{"formula": "monoclinic PbNpBO6", "sg": "#5", "xc": "r2SCAN shifted to the HSE06 gap", "n(589 nm) for E ⊥ bc": 2.37, "RI at 589 nm (along c)": 2.48, "RI at 589 nm (along b)": 2.85}
{"formula": "monoclinic TlCr3V2S8", "sg": "#8", "xc": "r2SCAN shifted to the HSE06 gap", "refractive index (589 nm, nearly ⊥ ab plane)": 3.40, "RI at 589 nm (along b)": 3.52, "n(589 nm) at 5° from the a axis": 4.10}
{"formula": "rhombohedral Ba3TbInS6", "sg": "#167", "xc": "r2SCAN+rVV10 shifted to the HSE06 gap", "index of refraction at 589 nm for light polarized perpendicular to the c-axis": 2.41, "RI at 589 nm (along c)": 2.52}
{"formula": "Cr5Al", "sg": "Cmmm", "xc": "r2SCAN shifted to the HSE06 gap", "refractive index for 589 nm light polarised parallel to the a-axis": 3.98, "RI at 589 nm (along b)": 3.67, "RI at 589 nm (along c)": 3.66}
{"formula": "Sr2CrZrO6", "sg": "I4/m", "xc": "r2SCAN+U shifted to the HSE06 gap", "index of refraction at 589 nm for light polarized perpendicular to the c-axis": 2.35, "RI at 589 nm (along c)": 2.12}
{"formula": "monoclinic TlFe2Br8", "sg": "#12", "xc": "r2SCAN+U+rVV10 shifted to the HSE06 gap", "principal index of refraction at λ = 589 nm with vibration direction 37° from c": 2.48, "n(589 nm) at 29° from the a axis": 2.08, "RI at 589 nm (along b)": 2.22}
{"formula": "trigonal CsCrTe2O8", "sg": "#147", "xc": "r2SCAN shifted to the HSE06 gap", "index of refraction at 589 nm for light polarized perpendicular to the c-axis": 1.83, "RI at 589 nm (along c)": 1.78}
{"formula": "CaIn2As2O7", "sg": "R32", "xc": "r2SCAN shifted to the HSE06 gap", "index of refraction at 589 nm for light polarized perpendicular to the c-axis": 1.87, "RI at 589 nm (along c)": 1.78}
{"formula": "triclinic (C2H6OS)(CH2Cl2)", "sg": "#2", "xc": "r2SCAN+rVV10 shifted to the HSE06 gap", "refractive index n at 42° from [010] (λ = 589 nm)": 1.58, "principal index of refraction at λ = 589 nm with vibration direction 34° from c": 1.67, "n(589 nm) at 14° from the a axis": 1.71}
{"formula": "triclinic C18H15BrNO3P", "sg": "#2", "xc": "r2SCAN+rVV10 shifted to the HSE06 gap", "n(589 nm) at 32° from the a axis": 1.74, "principal index of refraction at λ = 589 nm with vibration direction 41° from c": 1.76, "refractive index n at 50° from [010] (λ = 589 nm)": 1.83}
{"formula": "tetragonal Hg2SiTe4", "sg": "#82", "xc": "r2SCAN+rVV10 shifted to the HSE06 gap", "index of refraction at 589 nm for light polarized perpendicular to the c-axis": 4.39, "RI at 589 nm (along c)": 4.08}
{"formula": "C2H8FN4O4P", "sg": "Cc", "xc": "r2SCAN+rVV10 shifted to the HSE06 gap", "RI at 589 nm (along b)": 1.50, "principal index of refraction at λ = 589 nm with vibration direction 20° from c": 1.63, "n(589 nm) at 11° from the a axis": 1.67}